Computed values

Al(N(CH3)2)(C2H5)2 adsorbed on the Al-terminated (110) surface of D0₂₃ ZrAl3
functional: rev-vdW-DF2
remark: some starts fell apart, so it may be short-lived
change in zero-point vibrational energy (ZPVE) upon adsorption: 0.02 eV
net Bader charge of the adsorbate: -1.09 e
adsorption-induced work function change at a coverage of one adsorbate per 1.47 nm²: -0.53 eV
highest harmonic vibrational frequency of the adsorbate: 3013 cm^-1

Cu(acac)2 adsorbed on Al/Cu-terminated θ-CuAl2(101), acac: acetylacetonate
functional: rev-vdW-DF2
remark: some starts fell apart, so it may be short-lived
change in zero-point vibrational energy (ZPVE) upon adsorption: -0.04 eV
net Bader charge of the adsorbate: -2.26 e
adsorption-induced work function change at a coverage of one adsorbate per 1.88 nm²: -1.22 eV
highest harmonic vibrational frequency of the adsorbate: 3116 cm^-1

Al(CH2CHCH2)Cl2 adsorbate on NiAl(100), Al-terminated
functional: rev-vdW-DF2
change in zero-point vibrational energy (ZPVE) upon adsorption: -0.02 eV
net Bader charge of the adsorbate: -2.62 e
adsorption-induced work function change at a coverage of one adsorbate per 1.0 nm²: 0.50 eV
highest harmonic vibrational frequency of the adsorbate: 2943 cm^-1

SiF2I2 on Si/Ti-terminated Ti5Si3(0001)
functional: rev-vdW-DF2
remark: the program warned about an electronic state; an adsorbate has partly split
change in zero-point vibrational energy (ZPVE) upon adsorption: -0.02 eV
net Bader charge of the adsorbate: -1.11 e
adsorption-induced work function change at a coverage of one adsorbate per 1.44 nm²: 0.27 eV
highest harmonic vibrational frequency of the adsorbate: 784 cm^-1